Calculated properties

Within r2SCAN+rVV10, the ordered BeGe₀.₅Si₀.₅N₂ (112) surface (I4̄, tetragonal) (remark: may be polar) is found to have an E_surf of 3.4 J/m2. CuBaSi₂O₆ (I4₁/acd, tetragonal) was studied in r²SCAN, where its magnetization M equals 0.0 μ_B/atom. Within r²SCAN, ordered Cd₀.₈Zn₀.₂S (P6₃mc, hexagonal) is found to have a vertical energy gap from the conduction band edge to the next band up of 0.59 eV, a smallest energy separation to the next band among states near the valence band maximum of 0.00 eV, a smallest principal effective mass of holes of 1.02 m_e, a largest principal effective mass of holes of 3.35 m_e, an energy separation between the VBM and the opposite-spin valence band edge of 0.00 eV and an energy separation to the next band at the valence band maximum of 0.00 eV. Within r2SCAN+rVV10, the Ti₄GeN₃ (202̄3) surface (P6₃/mmc, hexagonal) is found to have an E_surf of 2.2 J/m2. The O self-interstitial in β-TaON was studied in the study of a defect (r2SCAN, against HSE06's band edges), where its formation energy of the defect with the Fermi level at mid-gap, under growth conditions that favour it equals 4.55 eV and its interstitial formation energy at mid-gap (elemental reference) equals 1.01 eV. beta-RhLiO₂ was studied in r2SCAN+rVV10, where its formation energy from the elements equals -1.4 eV per atom. the tetragonal Nb₃Si (210) surface was studied in r2SCAN+rVV10, where its vacuum work function equals 4.0 eV. Within r2SCAN+rVV10, Pd3Sn2Sb (Cmcm) is found to have a volume of 20 Å³/atom. Within r2SCAN+rVV10, SnIn₂ZnO₆ (Ibca, orthorhombic) is found to have a volume of 12 Å³/atom. SnCu₂Se₂S (Cc, monoclinic) was studied in r2SCAN+rVV10, where its shear modulus equals 26 GPa and its modulus of elasticity equals 69 GPa. Within r²SCAN, the Rh₄Mg₃As (321) surface (Im3̄m, cubic) is found to have an E_surf of 1.7 J/m2. Within r2SCAN+rVV10, the (110) surface of BaCrF5 (P212121) is found to have a semilocal IP of 6.76 eV and a semilocal EA of 3.22 eV. Within r²SCAN, the Ru₃Sr₂O₈ (311̄) surface (C2/m, monoclinic) is found to have an E_surf of 0.9 J/m2. Within r2SCAN+rVV10, WAl31Bi16P16 (C2) is found to have a ρ of 4.97 g/cm³, an E_hull (compound itself excluded from the hull) of 147 meV/atom and a cohesive energy of 3.70 eV per atom. the ScAg₃Cl₆ (0001) surface (R3̄, rhombohedral) was studied in r2SCAN+rVV10, where its semilocal EA equals 4.40 eV and its semilocal IP equals 7.46 eV. Pd₃Li (Pm3̄m, cubic) was studied in r²SCAN, where its ρ equals 9.52 g/cm³, its E_hull (compound itself excluded from the hull) equals 38 meV/atom, its cohesive energy equals 3.72 eV per atom and its N(E_F) equals 1.06 per eV per atom.